With r²SCAN+rVV10, we obtain for a surface Zn atom (bonded to O and 2 F, and to Cl of the adsorbate; 0.2 Å below the adsorbate-free surface's top heavy atom) beside intact adsorbed SiMe3Cl on fluorinated wurtzite ZnO(10-10) (F coverage 11.9 nm⁻²) (surface concentration Γ = 0.75 nm⁻²) (remark: the surface is metastable, as it has a lower form; at best metastable, as a reacted form is lower; a bond of the surface opens) a bond length Zn-O of 1.88 Å, a shortest bond length Zn-F of 1.91 Å, a longest bond length Zn-F of 1.94 Å and a bond length Zn-Cl (to the adsorbate) of 2.38 Å.